Computed values

GFN1-xTB (tight binding) predicts that ε-cobalt monosilicide (+1.2% uniaxial strain along [110]) has a cell volume per atom of 11.5 Å3/atom.